PBE predicts that InAsS₂ (P6̄m2) (remark: doubtful: it includes the strain energy of another functional's geometry) has a formation energy per atom of 0.09 eV/atom.
AM05 predicts that AuCuV₂Se₄ (P6̄m2) (remark: doubtful: it includes the strain energy of another functional's geometry) has a formation energy per atom of -0.36 eV/atom.